{"formula": "ReWTe4", "sg": "P-3m1, trigonal", "xc": "r²SCAN+rVV10", "computed band-gap energy [eV]": 0.0}
{"formula": "Ga3PAs2", "sg": "Immm, orthorhombic", "xc": "rVV10", "mean atomic volume [Å3/atom]": 20}